Simulation summary

## Y2Rh2Co (Immm), at 15 GPa
LDA results
net magnetic moment μ: 0.1 μB per atom

## AuAs3O6 (P2/m)
SevenNet-l3i5+D3(BJ) (machine-learned potential) results
remark: doubtful: it relaxed to a cell whose proportions differ from the given one's by over 8%
ΔH$_{f}$: -0.7 eV atom⁻¹

## Ta$_{3}$Ir$_{4}$Al (P4/mmm)
HSE06 results
theoretical energy band gap: 0.0 eV

## Ca$_{2}$AgCuS$_{2}$F$_{2}$ (P$\bar{4}$m2)
evGW0@r2SCAN results
theoretical E$_{g}$ (direct): 2.435 eV
median optical transition energy: 7.156 eV